When GaBNP (space group #187) is calculated with SCAN, the calculated band gap is 0.94 eV.
We ran DFT-PBE on alpha-Si<sub>3</sub>N<sub>4</sub> (under biaxial strain of -2.25% in the (0001) plane, other dimensions fixed) (remark: doubtful) and found that its E(ε) − E(0) is 19.07 meV per atom.
We ran DFT-PBEsol on Hf3Mo2WC3N3 (space group P31m) (+2% biaxial strain in the (0001) plane) and found that its density of electronic states g(E) within roughly 0.4 eV on either side of the Fermi level is 0.378 states/eV per atom, its E(ε) − E(0) is 18.12 meV per atom and its avg. in-plane stress (+ = tension) is 12.96 GPa.
When SnO<sub>2</sub> (space group #186) (+4.5% (0001) biaxial strain) is calculated with PBE+D3(BJ) (remark: without LO-TO splitting), the highest Γ-point phonon frequency is 489 cm^-1. As measured, unstrained SnO2 (rutile, P42/mnm) has a highest zone-centre phonon of 776 cm⁻¹ (single crystal, B2g, Raman).
When Ge3Si (space group P3m1) is calculated with optB86b-vdW, the mean atomic volume is 22.9 Å³ per atom.
When TaAgAl<sub>2</sub> (space group #139) is calculated with PET-OMat-S (machine-learned potential), the lowest q = 0 optical phonon frequency ν<sub>opt</sub> (minus sign if imaginary) is 51.85 cm^-1.
When WAsBr (space group #187) is calculated with LAK, the density of electronic states g(E) within roughly 0.2 eV on either side of the Fermi level is 0.657 states/eV per atom.
We ran r²SCAN+D3(BJ) on NbW<sub>3</sub>S<sub>7</sub>Se (space group #156) and found that its mean atomic volume is 18.6 Å³ per atom.
When vacancy-ordered double perovskite K<sub>2</sub>PtBr<sub>6</sub> is calculated with revPBE (remark: doubtful), the hole conductivity effective mass (directional harmonic mean) is 1.559 m0.
We ran DFT-PBEsol on RuPtGeSi (space group #99) (remark: doubtful: it includes the strain energy of another functional's geometry) and found that its E<sub>form</sub> is -0.34 eV atom⁻¹.
We ran DFT-r2SCAN on SeMoO<sub>6</sub> (space group #123) (at 2.5 gigapascals) and found that its mean atomic volume is 12.5 Å³ per atom.
We ran EAM (force field) on Fe<sub>2</sub>CoCu (space group #10) and found that its mean atomic volume is 11.6 Å³ per atom.
When an atomically thin sheet of CrCl<sub>3</sub> is calculated with DFT-PBE, the largest local spin magnetic moment μ<sub>spin</sub> is 2.855 μB.
We ran PET-OMAD-S (machine-learned potential) on Mg2PI (space group P3m1) and found that its E<sub>form</sub> is -0.64 eV atom⁻¹.
When MoReTe<sub>4</sub> (space group #187) is calculated with DFT-PBE, the net magnetic moment μ is 0.14 μ_B/atom.
When Ru<sub>4</sub>SiPb (space group #187) is calculated with SevenNet-l3i5 (machine-learned potential), the lowest q = 0 optical phonon frequency ν<sub>opt</sub> (minus sign if imaginary) is -105.1 cm^-1.